{"formula": "InGaZnO₄ in the amorphous state", "case": "O atom (bonded to 2 Ga and 1 Zn; 3.57 Å from the defect) at interstitial H (charge -1; as a hydroxyl; nearest metals Ga at 2.4 Å, Ga at 2.6 Å, Zn at 2.9 Å, In at 2.9 Å and Zn at 3.0 Å)", "xc": "LAK on r2SCAN geometries", "remark": "such values missed their lab check; a learned potential made the glass; it may ionize in a larger cell; metals trap two of the electrons, and in HSE06 such forms are almost never as stable as charge +1; includes a lasting rearrangement of the glass", "¹⁷O quadrupole coupling C_Q (eQV_zz/h) [MHz]": 5.36}
{"formula": "CaRh6As4", "sg": "P-6m2", "case": "r2SCAN structure", "xc": "PBEsol + Boltzmann transport with a constant mean free path", "remark": "the same calculation in r2SCAN missed its lab check", "ordinary R_H at 295 K (H ∥ a, low-field limit, negative if electron-like) [×10⁻¹⁰ m³/C]": -1.22, "R_H (ordinary, B → 0, B ∥ c, T = 295 K, negative if electron-like) [×10⁻¹⁰ m³/C]": 1.78, "direction-averaged ordinary low-field Hall coefficient R_H at 295 K (negative for electrons) [×10⁻¹⁰ m³/C]": -0.221}
{"formula": "reaction SiCl3* → SiCl2* + Cl* on Si-terminated ZrSi2(021) (axes c < a < b)", "xc": "rev-vdW-DF2", "remark": "the barrier may be too low, as DFT didn't follow the whole path", "length of the breaking Cl-Si bond in the transition state [Å]": 2.75, "transition-state imaginary-mode wavenumber with immobile slab atoms, sign dropped [cm^-1]": 43, "q_ads(TS), net Bader charge [e]": -0.79, "zero-point energy correction to the forward activation energy [eV]": -0.03}
{"formula": "Ca-substituted perovskite SrTiO₃ (1 Ca on Sr sites per 8 formula units)", "case": "fully relaxed, space group P1", "xc": "r2SCAN+rVV10", "remark": "not checked against measurements", "O contribution to the valence band maximum": 0.98, "fraction of Ti character at the bottom of the conduction band": 0.93}
{"formula": "gaseous AlCl3 in the saturated vapor over solid AlCl3", "case": "layered structure, space group C2/m, 2 formula units per primitive cell", "xc": "r2SCAN-D4//rev-vdW-DF2", "remark": "the same calculation in rev-vdW-DF2 missed its lab check on differences between like compounds; melting and decomposition are ignored", "mole fraction x at the 1 Torr vapor-pressure temperature": 0.00011}
{"formula": "otherwise Cl-covered Si(001)-2×1", "case": "reaction In(CH3)3(g) → In(CH3)2* + CH3* (dissociative adsorption) at the two atoms of one dimer (bare Si and bare Si), 2.36 nm² cell", "xc": "r2SCAN+rVV10", "change in the cell's outward dipole (with the products adsorbed, from the surface before the step) [e Å]": 0.35}
{"formula": "addition MoOCl₄(g) + N₂H₄(g) → Mo(NH₂NH)(OH)Cl₄(g)", "xc": "PW6B95-D3(BJ)//ωB97X-D3(BJ)", "remark": "not checked against measurements", "enthalpic barrier at 298 K from infinitely separated reactants along the singlet reaction path [kJ mol⁻¹]": 37.9}
{"formula": "rutile magnesium fluoride", "case": "O_F defect", "xc": "HSE06", "remark": "the host's gap may be too narrow; not checked against measurements", "E(0/−) - E_VBM [eV]": 5.18, "E_CBM - E(0/−) [eV]": 4.29}